AlGaN₃Y [#8] | PBE | bulk modulus B0: 155 GPa
Cd₃HgS₂Se₂ [#6] | Stillinger-Weber (force field) | bulk modulus B0: 58 GPa